Computed values

When a substitutional K impurity at the Al site (K_{Al}) in wurtzite aluminium nitride (charge -1, spin 1/2, about Cs symmetry, nucleus: Al with 4 N at 1.87 to 1.91 Å, 1.91 Å from the atom with the most spin) is calculated with DD-PBE0 on HSE06 geometries, the ²⁷Al quadrupolar coupling constant is 7.27 MHz and the spin density integrated over the atom's Voronoi cell is 0.002 electrons.
We ran r²SCAN on HSE06 geometries on a Mo interstitial defect (Mo_{i}) in sapphire (aluminum(III) oxide) (charge +1, spin 1/2, about Ci symmetry, nucleus: Al with 6 O at 1.84 to 1.97 Å, 3.69 Å from the atom with the most spin, mean of 2 alike) and found that its ²⁷Al quadrupolar coupling constant is -2.80 MHz and its spin density integrated over the atom's Voronoi cell is 0.002 electrons.